{"compound": "diamond (C)", "system": "substitutional zinc, neutral defect with 2 unpaired electrons", "method": "PBEsol", "remark": "rough, as its spin state depends on the k-points", "Zn self-force constant along the softest principal axis [eV/Å²]": 23.2, "intermediate principal on-site spring constant k_mid of zinc [eV/Å²]": 23.2, "on-site IFC of Zn (stiffest axis) [eV/Å²]": 40.5}